Calculated properties

AuK$_2$P in Cmcm, #63
functional: PBE+D3(BJ)
formation enthalpy: -0.51 eV/atom

Zr$_7$C$_3$N$_4$ in C2/m, #12
functional: PBE
a: 14.34 Å
unit cell dimension b: 3.286 Å
lattice constant c: 8.044 Å
mass density: 6.908 g/cc
mean nearest-neighbour distance: 2.309 Å
β (conventional cell): 112.1 degrees